Computed values

SevenNet-l3i5+D3(BJ) (machine-learned potential) run on Cd₂SrCl₆ [C2/m, No. 12] finished: formation energy from the elements = -1.64 eV atom⁻¹
hybrid DFT (HSE06) run on TeSe₃O [P1, No. 1], +1.5% [010] uniaxial strain finished: calculated minimum direct energy gap = 1.977 eV